Computed values

crystal, symmetry, system, method, remark, result
AlSbO4, I-4, -, r2SCAN+D4, -, computed band gap 3.82 eV
orthorhombic LaSi, "Pnma, #62", at the lattice parameters of ZrSi, HSE, -, computed band gap 0.00 eV
tetragonal CrFe2Ti, "P4/mmm, #123", -, GGA-PBEsol, -, longitudinal speed of sound in a polycrystal 6.519 km/s; transverse speed of sound in a polycrystal 3.085 km/s; elastic Debye temperature 456.0 K
Ca2Co3Zn, R-3m, -, HSE, doubtful, volume 18.6 Å³ per atom
rhombohedral InRh2Fe, "R-3m, #166", -, SevenNet-0 (machine-learned potential), not the ground state, highest zone-centre vibration of the computed cell 184.0 cm⁻¹
MnFe5, F-43m, at 5 GPa, GGA-PBEsol, -, density of states within about 0.2 eV of the Fermi level 1.009 states/eV per atom; spin polarisation near the Fermi level 17.53 %; largest spin moment on one atom 3.231 μB
orthorhombic In2S, "Cmcm, #63", -3% (001) biaxial strain, HSE, doubtful, energy relative to the unstrained cell 19.08 meV/atom
tetragonal AgPd2W, "P4/mmm, #123", -, r²SCAN, -, "resistivity times mean free path, ρλ (in the basal plane) 9.140 10⁻¹⁶ Ω m²; resistivity times mean free path, ρλ (along c) 11.05 10⁻¹⁶ Ω m²"
tetragonal Cd2NaRbP2, "P4mm, #99", -, GGA-PBEsol, -, bulk modulus 27 GPa
Cd7Sn, Fm-3m, -, MACE-MPA-0 (machine-learned potential), -, volume 23.7 Å³ per atom
Zr8Pd, I4/mmm, -, MACE-MPA-0 (machine-learned potential), -, formation energy -0.10 eV per atom
tetragonal In2Pd, "I4/mcm, #140", -, HSE, without LO-TO splitting, highest zone-center phonon 192 cm⁻¹
cubic NiHg, "Pm-3m, #221", at the lattice parameters of AuNi, r²SCAN, -, density of states within about 0.2 eV of the Fermi level 0.527 states/eV per atom; mean Fermi velocity 6.301 10⁵ m/s; largest spin moment on one atom 0.000 μB
tetragonal Pb5S4Se, "I4/mmm, #139", -, AM05, -, computed band gap 0.25 eV
tetragonal SnMgAu2Sr, "I-4m2, #119", -, PET-MAD-S 1.6 (machine-learned potential), -, formation energy -0.68 eV per atom
monoclinic In2SeS, "P2/m, #10", -, GGA-PBEsol, doubtful: it relaxed to a cell whose proportions differ from the given one's by over 8%, bulk modulus 33 GPa
Ga2Se2Te, I41md, -3% uniaxial strain along [001], r²SCAN, -, computed smallest direct gap 2.259 eV
hexagonal MoN2, "P-6m2, #187", +1.5% (0001) biaxial strain, DFT-LDA, -, "energy relative to the unstrained cell 8.336 meV/atom; mean in-plane stress, positive in tension 9.809 GPa"
2H-CuScO2, "P6_3/mmc, #194", -1% uniaxial deformation along [0001], r²SCAN, -, "energy relative to the unstrained cell 1.273 meV/atom; uniaxial stress, positive in tension -3.189 GPa"
orthorhombic InGa3AsBi3, "Amm2, #38", +0.5% (001) biaxial strain, r²SCAN, -, lattice constant a 4.473 Å; lattice constant b 8.929 Å; lattice constant c 12.51 Å; density 6.819 g/cm³; mean distance to the nearest neighbour 2.634 Å; shortest distance from Ga to its first shell of neighbours 2.512 Å
tetragonal NiWTi2, "P4/mmm, #123", -, EAM (force field), without LO-TO splitting, highest zone-center phonon 260 cm⁻¹
cubic VAu3Se4, "P-43m, #215", -, PET-MAD-S 1.6 (machine-learned potential), -, volume 26.5 Å³ per atom
tetragonal SnC, "P4_2/mnm, #136", -0.5% uniaxial deformation along [001], HSE, "doubtful: the pseudopotential, basis or grid may have caused an error", computed band gap 2.59 eV
hexagonal AlAgZr, "P-6m2, #187", "uniaxial [0001] strain of +1.5%, laterally clamped", BLYP, -, computed band gap 0.00 eV
Mg3Zn4O7, R3m, +3% biaxial strain in the (0001) plane, r²SCAN, -, volume 12.3 Å³ per atom
monoclinic SbNS2F6, "C2/m, #12", -, rVV10, -, lowest optical phonon at the zone centre (negative if imaginary) 49.55 cm⁻¹
monoclinic CdN6, "C2, #5", pressurized to 5 GPa, GGA-PBEsol, -, lowest optical phonon at the zone centre (negative if imaginary) 63.52 cm⁻¹; mean electronic relative permittivity 4.419; long-wavelength refractive index (mean over directions) 2.102
Pd2InF8, C2/m, +1% uniaxial strain along [010], DFT-LDA, -, "density of states within about 0.4 eV of the Fermi level 0.260 states/eV per atom; energy relative to the unstrained cell 0.464 meV/atom; uniaxial stress, positive in tension 1.108 GPa"
tetragonal AlY4Mg3, "P4/mmm, #123", -, MACE-MPA-0 (machine-learned potential), -, shear modulus (Hill average) 28.07 GPa; Young's modulus (Hill average) 69.89 GPa; elastic constant C11 65.43 GPa; elastic constant C12 36.12 GPa; elastic constant C13 36.73 GPa; elastic constant C33 61.33 GPa
monoclinic Ga2PtRh3, "P2/m, #10", +2% (001) biaxial strain, TM, -, density of states within about 0.2 eV of the Fermi level 0.722 states/eV per atom
trigonal MoTiS2Te2, "P3m1, #156", -, HSE06+D3(BJ), -, formation energy -0.85 eV per atom
trigonal SnZrHf2Se8, "P3m1, #156", -, PET-OMat-S+D3(BJ) (machine-learned potential), without LO-TO splitting, highest zone-center phonon 263 cm⁻¹